Calculated properties

Compound & System & Theory & Remark & Fermi contact hyperfine constant of ⁷⁵As [MHz] & ⁷⁵As anisotropic hyperfine constant b (A∥ = a + 2b) [MHz] \\
\hline
GaAs & gallium-site vanadium, charge -1, spin 3/2, about C3v symmetry, nucleus: As with 4 Ga at 2.44 to 2.45 Å, 6.08 Å from the atom with the most spin, mean of 3 alike & PBEsol on HSE06 geometries & the isotropic part lacks core polarization; in a test radical the isotropic part was over 25% off the all-electron value & 21.7 & -0.28 \\